Calculated properties

With harmonic transition-state theory on optB88-vdW//rev-vdW-DF2, we obtain for the dissociation of adsorbed O$_{3}$ into adsorbed O$_{2}$ and O on O-precovered Ir(111) (9.7 O atoms per nm²) (surface cell area 1.03 nm²) (remark: the same calculation in rev-vdW-DF2 missed its lab check on clean surfaces' barriers; the layer rearranges into a higher form than its reference, and a lower one may exist; it may split as it lands; the search may have missed a lower arrangement of the layer; the barrier may be too low, as DFT didn't follow the whole path) a log10 of the forward rate constant in s⁻¹ (200 °C) of 12.7, a log10 of the forward rate constant in s⁻¹ (300 °C) of 12.7 and a log10 of the forward rate constant in s⁻¹ (400 °C) of 12.8.
With harmonic transition-state theory on rev-vdW-DF2, we obtain for the surface reaction Al(CH$_{3}$CH(CH$_{2}$)CH$_{3}$)3I(ads) → Al(CH$_{3}$CH(CH$_{2}$)CH$_{3}$)2I(ads) + CH$_{3}$CH(CH$_{2}$)CH$_{3}$(ads) on aluminum-terminated Al$_{3}$Ti(110) (remark: this method missed its lab check on barriers) a log10 of the forward rate constant in s⁻¹ (200 °C) of 2.2, a log10 of the forward rate constant in s⁻¹ (300 °C) of 3.9, a log10 of the forward rate constant in s⁻¹ (400 °C) of 5.0 and a log10 of the backward rate constant in s⁻¹ (300 °C, per site at unit coverages) of 1.0.
Calculations on the reaction cyclo[CCCHCHCHCH]* → CCHCHCHCHC* on Ru/Si-terminated CsCl-type RuSi(110) with harmonic transition-state theory on r²SCAN+rVV10//rev-vdW-DF2 (remark: the same calculation in rev-vdW-DF2 missed its lab check on barriers) yield a log10 of the forward rate constant in s⁻¹ (200 °C) of 1.5, a log10 of the forward rate constant in s⁻¹ (300 °C) of 3.5, a log10 of the forward rate constant in s⁻¹ (400 °C) of 4.9 and a log10 of the backward rate constant in s⁻¹ (300 °C) of 8.2.
Calculations on the reaction CuO(iPr-amd)* → Cu(iPr-amd)* + O* on Cu(111) (iPr-amd: N,N'-diisopropylacetamidinate) with harmonic transition-state theory on r²SCAN+rVV10//rev-vdW-DF2 (remark: the same calculation in rev-vdW-DF2 missed its lab check on barriers; the saddle has no imaginary mode on a rigid slab) yield a log10 of the forward rate constant in s⁻¹ (200 °C) of 4.4, a log10 of the forward rate constant in s⁻¹ (300 °C) of 5.8, a log10 of the forward rate constant in s⁻¹ (400 °C) of 6.9 and a log10 of the backward rate constant in s⁻¹ (300 °C, per site at unit coverages) of 10.3.